First-principles data

Task: estimate the PBE result for potassium hexafluoroosmate(V) (space group R-3).
Answer: maximum local magnetic moment 1.38 μ_B, μ0M 0.00 T and ferromagnetic stabilization energy relative to the lowest competing magnetic order -3 meV per magnetic atom